Within r2SCAN meta-GGA, Pb in Cu at 550 K is found to have a grain boundary segregation free energy of -0.889 eV, a GB segregation energy at the energetically preferred site of -1.33 eV and a misfit volume ΔV of 14.3 Å³.